First-principles data

Compound; Symmetry; System; Theory; Remark; Result
C6CaMgN6O6Sr; #146; -; hybrid DFT (HSE06); doubtful; CBM effective mass 1.68 m₀
KNaRbIrH6; F-43m; -; DFT (LDA); -; CBM effective mass 0.43 m₀
Mg2Hg2SSe3; P3m1; -1% biaxial strain in the (10-10) plane; hybrid DFT (HSE06); -; "computed minimum direct band gap 0.943 eV; strain-induced change in total energy 1.242 meV/atom; average in-plane stress (tensile positive) -0.734 GPa"
KLaO2; #194; -; hybrid DFT (HSE06); -; "computed minimum direct band gap 5.285 eV; shear modulus (VRH average) 33.19 GPa; E_VRH 85.95 GPa; elastic constant C11 165.8 GPa; elastic constant C12 59.39 GPa; elastic constant C13 25.62 GPa"
GeTi3; #139; -; PET-OMat-S (machine-learned potential); -; bulk modulus B 114 GPa
CoMg2O6Sr3; #5; -; BLYP+U+SOC; -; total magnetic moment per atom 0.25 μ_B/atom
AuBr2ClRb4; #10; -; RS-DDH; -; computed band gap 5.35 eV
Mg4PdAl; I422; -; DFT-PBEsol; -; product of resistivity and electron mean free path along the c direction 14.64 10⁻¹⁶ Ω m²
AgCu; #191; on the lattice of CuIn; SOGGA; -; min. optical phonon freq. at Γ (imag. as negative) -44.66 1/cm
La2NiSi3; #25; -; MS-PBEl; -; heat of formation -0.74 eV per atom
C2Nb2Ta; #71; on the lattice of ZrNb2C2; SOGGA; -; density of electronic states g(E) within roughly 0.2 eV on either side of the Fermi level 0.454 states/eV per atom
Cl6HfHg; #148; -; hybrid DFT (HSE06); -; computed band gap 3.37 eV